We ran DFT-HSE06 on O-site N adjacent to Hf-site Ba in monoclinic HfO$_2$ (No. 14) (charge +2, spin 1/2, on the O site with 3 Hf at a mean 2.08 Å, about C1 symmetry, nucleus: Hf with 6 O at 2.00 to 2.22 Å, 3.26 Å from the atom with the most spin) (remark: the isotropic part lacks core polarization) and found that its principal component of A(¹⁷⁷Hf) with the smallest absolute value is 4.90 MHz, its principal component of A(¹⁷⁷Hf) with the second-largest magnitude is 5.17 MHz and its largest-magnitude principal value of the ¹⁷⁷Hf hyperfine tensor is 8.88 MHz.

When free-standing graphene with a 16-atom hole (four rings, fused as in pyrene) whose 10 rim atoms each carry one F (periodic model of the sheet, 122 atoms per cell) is calculated with rev-vdW-DF2 on r²SCAN+rVV10 geometries (remark: the spin state depends on the k-mesh), the total spin magnetic moment is 0.00 Bohr magnetons.